Computed values

Task: estimate the r2SCAN molecular dynamics result for the recoil ejection of Br from the surface of initially bare Mo(110), then modified (added Br: 4.8 per nm²) (kick along the outward normal to the Br atom, which has 3 Br-Mo bonds to the surface and is outermost, 0.84 nm² cell at 0 K, one trajectory after a recoil of 4.395 eV) (remark: the fragment may still share charge with the slab where its flight was stopped).
Answer: magnetization integrated over the atomic spheres of the Br at 16.59 fs 0.00 Bohr magnetons, magnetization integrated over the atomic spheres of the Br at 35.61 fs 0.00 Bohr magnetons, magnetization integrated over the atomic spheres of the Br at 53.97 fs 0.00 Bohr magnetons, magnetization integrated over the atomic spheres of the Br at 79.98 fs 0.00 Bohr magnetons, magnetization integrated over the atomic spheres of the Br at 111.11 fs 0.00 Bohr magnetons and magnetization integrated over the atomic spheres of the Br at 140.53 fs 0.00 Bohr magnetons